According to r2SCAN+rVV10, an O vacancy with 2 N in place of 2 O beside it near the interface of amorphous HfO2 on monolayer MoS2 (1.1 angstroms inside the HfO2 (amorphous) from interface 1) (remark: one site in one model; one charge is only metastable; involves a charge at which two N have bonded as N2 or its anion; the defect moves or rebonds away from this site; includes a wider rearrangement of the stack; the same calculation in HSE06 missed its lab check) has a transition level above valence band of monolayer MoS2 (+3/+2) of 2.02 eV and a transition level above valence band of monolayer MoS2 (+2/+1) of 1.85 eV.